Computed values

- cubic silicon (Fd$\bar{3}$m, #227), N on an interstitial site at the Shockley partial with a 90° angle between Burgers vector and dislocation line, Burgers vector 1/6⟨112⟩, line along ⟨110⟩, glide plane (111), core structure: glide set, with the double-period reconstruction, one defect per 15.4 Å of line: HSE06 on r2SCAN geometries (remark: the same calculation in r2SCAN missed its lab check) dislocation binding energy of the defect with charge 0, positive if attractive 1.73 eV, dislocation binding energy of the defect with charge +1, positive if attractive 1.70 eV, dislocation binding energy of the defect with charge -1, positive if attractive 1.56 eV